Within DFT (PBEsol), Ag in #225 (shear plane (001), shear direction [110], remaining stresses zero) (remark: not checked against measurements; in r2SCAN an instability sets in before the peak) is found to have an engineering shear strain at peak shear stress of 21 %.
A Ge atom (bonded to 3 Ge at 2.49 to 2.50 Å; 3.9 Å from the defect's centre; 0.6 Å into the Ge from the interface) at interstitial H (charge -1; 2.6 Å into the amorphous GeO2 from the interface) in a stack of (001)Ge/GeO2 structure was studied in r2SCAN ΔSCF on HSE06 geometries (remark: atoms' shifts narrowly missed their lab check; one small model of the interface; atoms move off their sites; the H stays a proton, with its electrons on the stack's own atoms), where its germanium 2p core-electron binding energy relative to its average inside the Ge with the defect absent equals -1.05 eV.
RhCl(CO)/Rh(100) was studied in r2SCAN+rVV10//rev-vdW-DF2 (remark: the same calculation in rev-vdW-DF2 missed its lab check), where its ΔE_form, energy zero set by solid Rh and CH4, H2O, HCl and H2 gases equals -0.02 eV.
Within ωB97M-V/SMD//B3LYP-D4 with no outer waters, the aqueous conversion of [RuO(SO4)(H2O)4] (octahedral, triplet, ligand bound by 1 sulfuryl O) to [Ru(SO4)(OH)2(H2O)3] (octahedral, singlet, ligand bound by 1 sulfuryl O) (balanced by liquid water; ligand, in any protonation state: sulfate) (remark: not checked against measurements) is found to have a standard ΔG at 25 °C of 22.1 kJ/mol.
The indium-scandium pair (In_{Ga}–Sc_{Ga}) in Ga1 N1 (charge 0, atom: Sc with 4 N at 2.05 to 2.07 Å, part of the defect) was studied in r2SCAN meta-GGA, where its Sc Bader charge q (ground state) equals 1.87 e.
Mercury replacing titanium (Hg_{Ti}) in rutile TiO2 in #136 (charge -1, spin 1/2, about Ci symmetry, nucleus: O with 3 Ti at 1.95 to 1.96 Å, 4.55 Å from the atom with the most spin, mean of 2 alike) was studied in r2SCAN on HSE06 geometries (remark: this charge is never the stable one; in a test radical the isotropic part was over 25% off the all-electron value), where its isotropic ¹⁷O hyperfine constant A_iso equals -2.78 MHz and its electron–nuclear dipolar coupling constant T for ¹⁷O (A∥ = A_iso + 2T) equals -0.91 MHz.
N on S's site next to Ta on W's site in 2H-WS2 in P63/mmc (2H polytype, at the measured lattice, charge -1, Cs symmetry, local vibrational mode: the highest of 4) was studied in r2SCAN meta-GGA, where its fraction of the mode's kinetic energy localized on the defect's N atom equals 0.92 and its angle of the mode eigenvector to the crystallographic c axis at the defect's nitrogen atom equals 25 deg.
Interstitial Ag in Al7BN8 in Cm (an ordered alloy) was studied in r2SCAN meta-GGA (remark: this charge state isn't settled), where its nearest-neighbour Ag–N distance, charge state +4 equals 2.14 angstrom, its nearest-neighbour Ag–N distance, charge state +2 equals 2.04 angstrom, its nearest-neighbour Ag–B distance, charge state +1 equals 1.97 angstrom, its nearest-neighbour Ag–B distance, charge state 0 equals 2.04 angstrom and its nearest-neighbour Ag–B distance, charge state -1 equals 1.96 angstrom.
the gas-phase dissociation BMe2(OPh) → BMe2 + OPh was studied in ωB97M-V//ωB97X-D3(BJ) (remark: not checked against measurements), where its bond cleavage energy at 0 K equals 5.10 eV.
Sn-substituted Pca2₁ Hf0.5Zr0.5O2, 6.25% of cation sites (biaxially strained (+2%) (001) film, single Hf15Zr15Sn2O64 SQS, coherent polarization reversal through the tetragonal structure) was studied in HSE06 on r2SCAN+rVV10 geometries (remark: not checked against measurements; the path passes a structure below both polar states; the tetragonal structure is no minimum here, so the path may pass by others), where its ferroelectric switching barrier equals 51.8 meV per formula unit.
Within HSE06 on r2SCAN+rVV10 geometries, Lu-doped antipolar orthorhombic Pbca HfO2 with 6.25% Lu on the cation sites and 1.56% charge-compensating O vacancies on the O sites (epitaxial constraint: polar phase (001), biaxial strain 0%, orientation of lowest energy for this phase, 1 SQS, Hf30Lu2O63) (remark: not checked against measurements) is found to have an energy relative to the polar orthorhombic Pca2_1 film of -10.0 meV per formula unit.
Within RPBE at r2SCAN's lattice, interstitial H next to interstitial H in ZnTe in F-43m (charge 0, nearly D2d symmetry) is found to have a bond length r(H–H) in the defect center (64-site supercell, one k point) of 0.751 angstrom.
One impact of a neutral 75 eV Ar atom on surface-fluorinated monoclinic HfO2(-111) (F areal density 18.3 nm⁻²) (normal incidence, aim point 0.1 Å from the highest-lying Hf, line–atom distances 0.54 Å (F, 1.8 Å above top) and 0.10 Å (Hf, at top), 0 K slab, depth = distance below the highest host atom, negative when above) was studied in r2SCAN molecular dynamics (remark: one trajectory, not a mean), where its substrate kinetic energy E_k at 20.7 fs equals 37.59 eV, its substrate kinetic energy E_k at 27.9 fs equals 31.91 eV, its substrate kinetic energy E_k at 50.5 fs equals 35.90 eV, its substrate kinetic energy E_k at 70.8 fs equals 32.47 eV, its substrate kinetic energy E_k at 92.3 fs equals 18.82 eV and its substrate kinetic energy E_k at 113.7 fs equals 14.28 eV.
Within optB88-vdW//rev-vdW-DF2, SiH2I2* → SiHI2* + H* on Si-terminated C54-TiSi2(111) (8.8 preadsorbed Si/nm²) (1.36 nm² surface supercell) (remark: not checked against measurements) is found to have a Δ_rE for separately adsorbed species of -0.57 eV.
Within r2SCAN+rVV10, a loss peak (mostly the antisymmetric C-H stretch of CH3 bonded to C) in the infrared difference spectrum (after less before, reacting groups only, field normal to the surface, 20 cm-1 line width) of the step O-H* + O-ZnEt* → (O)2Zn* + C2H6 (earlier: ZnEt2 binds at O-H and loses Et as C2H6) on a-InGaZnO4 (6.9 OH/nm²) (1.2 nm² supercell) (remark: such values missed their lab check in r2SCAN+rVV10; one small patch, and a learned potential made the glass; the product may have lower forms) is found to have a band position (harmonic approximation) of 3053 cm^-1.
Within binary-encounter-Bethe (BEB) theory on G0W0 levels//ωB97X-D3(BJ), gaseous BMe2Cl (name: chlorodimethylborane) (remark: not checked against measurements) is found to have a total EI cross section (12 eV) of 0.111 Å², a total EI cross section (15 eV) of 1.17 Å², a total EI cross section (20 eV) of 4.03 Å², a total EI cross section (30 eV) of 7.99 Å², a total EI cross section (50 eV) of 11.1 Å² and a total EI cross section (70 eV) of 11.6 Å².
Within r2SCAN meta-GGA, amorphous gallium tin zinc oxide (Ga:Sn:Zn = 1:2:4 in atomic ratio) with interstitial hydrogen (q = +1, O–H group with O–Zn = 1.94, 2.03 Å and H···O = 2.41 Å to the next O) (remark: a learned potential made the glass; this method's wavenumbers just missed their lab check) is found to have a calculated harmonic O-H stretch frequency of 3702 cm^-1, a length of the O–H bond of 0.969 angstrom and a Bader atomic charge of H of 0.59 e.
A Zn atom (bonded to 4 O and 1 H; to 3 O without the defect; 1.78 Å from the defect) at an O vacancy with one H 2.1 Å away (charge -1; as H on metal; the missing O was bonded to 2 Ga and 1 Zn; the metals nearest to the vacant site are Ga at 1.4 Å, Ga at 1.4 Å, Zn at 2.1 Å, In at 3.1 Å and Zn at 3.1 Å) in non-crystalline In–Ga–Zn oxide with [In]:[Ga]:[Zn] = 1:1:2 was studied in LAK on r2SCAN geometries (remark: such values missed their lab check; a learned potential made the glass; metals trap two of the electrons, and in HSE06 such forms are almost never as stable as charge +1; the sign means little, as η is near 1), where its C_Q(⁶⁷Zn) equals -23.2 MHz.
Within r2SCAN+rVV10, the reaction Ta-N + CH3OH → Ta-OCH3 + H-N of one molecule with one Ta-N bond in Ta3N5 (amorphous) (one scissile bond of 1.91 Å chosen for a low-energy product, 6 N around the attacked Ta, 3 Ta around the leaving N at 95° and 112° to the scissile bond) (remark: a learned potential made the glass) is found to have a calculated Γ-point band gap of the cell before the molecule is introduced of 1.62 eV.
a short-circuited TiN(111)/Hf0.5Zr0.5O2(001)/TiN(111) capacitor with a polar Pca2_1 film and Ti-terminated electrodes (8 cation planes thick, ordered alloy, rock-salt TiN strained to fit the film, single domain, polarization counted from cubic fluorite, with Si in place of all the outermost cations at its top interface, polarized toward the top interface) was studied in r2SCAN+rVV10 (remark: the same calculation in HSE06 missed its lab check; an interface reacted), where its φ_Bn at the interface where P points from the electrode into the film equals 0.84 eV, its Schottky barrier for electrons Φ_Bn (P toward the contact) equals 0.40 eV, its hole barrier Φ_h at the interface with negative bound polarization charge equals 3.74 eV and its hole Schottky barrier height with polarization pointing toward the interface equals 4.18 eV.
An O atom (bonded to 2 In and 1 Ga; 3.36 Å from the defect) at an O vacancy (charge +2; the missing O was bonded to 2 Ga; nearest metals Ga at 2.2 Å, Ga at 2.7 Å, Ga at 2.9 Å, In at 3.4 Å and In at 3.5 Å) in amorphous In-Ga oxide (In:Ga = 1:2) was studied in LAK on r2SCAN geometries (remark: such values missed their lab check; a learned potential made the glass), where its ¹⁷O quadrupole coupling C_Q (eQV_zz/h) equals 4.94 MHz.
Within harmonic transition-state theory on r2SCAN+rVV10//rev-vdW-DF2, the reaction Ni(dmap)2* → Ni(dmap)* + dmap* on Ni/Si-terminated NiSi(111) precovered with 2.6 Si per nm² (1.54 nm² cell, dmap: 1-dimethylamino-2-propoxide) (remark: the same calculation in rev-vdW-DF2 missed its lab check on clean surfaces' barriers; the path may rise further; only an estimate, as no saddle converged; may be too fast, as any rise to the separated fragments isn't counted) is found to have a log₁₀ of the forward rate constant k_f (s⁻¹) at 200 °C of 11.4, a log₁₀ of the forward rate constant k_f (s⁻¹) at 300 °C of 11.6, a log₁₀ of the forward rate constant k_f (s⁻¹) at 400 °C of 11.7 and a log10 of the reaction probability per incident gas molecule at 300 °C of 0.0.
Within r2SCAN meta-GGA, Ga-doped Si3Ge (P-4m2, 0.694% of Si sites substituted, 2.5×10²⁰ cm⁻³) (ordered alloy, periodic neutral dopants, 2Si+2Ge neighbor site, undoped r2SCAN lattice parameters, site sym. mm2, w/o SOC) (remark: not checked against measurements; another form is close in energy, and other methods may prefer it) is found to have an energy of the VBM above the Fermi level for the undoped host at the same hole concentration, assuming rigid bands of 0.147 eV and a DOS at the Fermi level in the rigid-band approximation (undoped host, same hole density) of 2.9e+21 per eV per cm³.
Within PBEsol on r2SCAN geometries, beryllium replacing palladium (Be_{Pd}) in Pd2 Si1 in #189 (energetically preferred site among the inequivalent ones) (remark: not checked against measurements) is found to have a Be impurity formation energy, referenced to bulk Be and bulk Pd of 1.13 eV.
Platinum at an interstitial site (Pt_{i}) in cubic CeO2 was studied in HSE06 hybrid DFT (remark: this charge state isn't settled), where its nearest-neighbour Pt–O distance, charge state +6 equals 2.08 angstrom, its nearest-neighbour Pt–O distance, charge state +4 equals 2.03 angstrom and its nearest-neighbour Pt–O distance, charge state +2 equals 2.03 angstrom.
Within DFT (PBEsol), Pca2₁ Hf0.5Zr0.5O2 with 3.12% Be on cation sites, compensated by vacancies on 1.56% of O sites (0% biaxially strained (111) film, disorder represented by a single Zr16Hf15BeO63 SQS, concerted polarization flip via Pbcm as the oxygens pass between cations from one side of their plane to the other) (remark: not checked against measurements) is found to have a ferroelectric switching barrier of 147.0 meV per formula unit, a total energy change on polarization reversal with the dopant configuration frozen of 0.8 meV per formula unit and a ½ΔP on switching, c-axis component of 71.0 μC cm⁻².
an O vacancy with added NH near the interface of amorphous La2O3 on amorphous SiO2 (1.8 Å into the amorphous La2O3 from interface 1) was studied in HSE06 hybrid DFT (remark: one site in one model; the passivant doesn't stay bonded at the defect), where its total spin moment in charge state +4 equals 2 μB and its Hirshfeld spin population of the most spin-polarized atom, N, charge state +4 equals 1.12 μB.
Mg on Si's site next to Mg on Si's site in 4H-SiC in P63mc (on the hexagonal site of Si and the quasi-cubic site of Si, net spin 2 μB at charge 0 and 3 μB at charge -1, in a metastable form at charge -1) was studied in HSE06 hybrid DFT (remark: the spin is unsure; may be a broken-symmetry spin state; such energies were too low in their lab check), where its vertical emission energy for radiative electron capture at charge state 0 equals 2.08 eV, its vertical absorption energy for exciting an electron from the defect at charge -1 to the conduction band equals 2.67 eV, its E_em^vert (h⁺ capture, initial q = -1) equals 0.47 eV and its vertical photoionisation energy for hole release from charge state 0 equals 1.06 eV.
The carbon-yttrium pair (C_{O}–Y_{Zr}) in ordered Hf0.5Zr0.5O2 in #7 (polar orthorhombic phase, Hf and Zr in alternate (001) planes, charge 0, spin 1/2, on the O site with 2 Hf and 1 Zr at a mean 2.11 Å, about C1 symmetry, nucleus: C with 1 O at 1.42 Å, 2 Hf at 2.17 to 2.21 Å, 1 Y at 2.52 Å and 1 Zr at 2.73 Å, part of the defect and with the most spin) was studied in PBEsol on HSE06 geometries (remark: this charge is never the stable one), where its ¹³C Fermi contact term a equals 35.2 MHz, its dipolar part of the ¹³C hyperfine interaction, (A∥ − A_iso)/2 equals 54.0 MHz and its net unpaired spin inside the atomic Voronoi polyhedron equals 0.589 electrons.
Within PBEsol on rescaled r2SCAN geometries, cleavage through a sheet of S on Ir sites in the (111) plane of Ir in #225 (S coverage 3.91 atoms nm⁻² or 1 per 4 primitive 1×1 cells, no net cell charge, cleavage through a 2.22 Å interlayer gap) (remark: not checked against measurements) is found to have a relaxed work of separation W_sep (both surfaces combined) of 3.93 J/m².
An O atom (neighbours Zn at 1.98 Å (which has 4 O), In at 2.09 Å (4 O), In at 2.18 Å (6 O), In at 2.23 Å (6 O); 3.18 Å from the defect) at an O vacancy holding one H (charge +1; as H on metal; the missing O was bonded to 3 In and 1 Zn; nearest metals In at 2.1 Å, Zn at 2.4 Å, In at 2.6 Å, In at 2.7 Å and In at 3.0 Å) in amorphous In-Zn mixed oxide with a molar In-to-Zn ratio of 2:1 was studied in LAK on r2SCAN geometries (remark: such values missed their lab check; a learned potential made the glass; includes a lasting rearrangement of the glass), where its ¹⁷O quadrupole coupling C_Q (eQV_zz/h) equals -2.87 MHz and its electric field gradient asymmetry parameter equals 0.19.
Within r2SCAN meta-GGA, an O atom (bonded to 2 In and 1 Ga; 3.21 Å from the defect) at interstitial H (charge -1; as a hydroxyl; nearest metals In at 2.6 Å, Ga at 2.7 Å, In at 2.8 Å, Ga at 2.8 Å and In at 2.8 Å) in non-crystalline In–Ga–Zn oxide with [In]:[Ga]:[Zn] = 2:2:1 (remark: such values missed their lab check; a learned potential made the glass; metals trap two of the electrons, and in HSE06 such forms are almost never as stable as charge +1; includes a lasting rearrangement of the glass) is found to have a ¹⁷O quadrupole coupling C_Q (eQV_zz/h) of 4.17 MHz and an electric field gradient asymmetry parameter of 0.19.